AlVTe$_{2}$O$_{8}$(1 0 0) slab (P2$_{1}$/c) by r2SCAN+D4 => γ$_{surf}$ 0.26 J/m2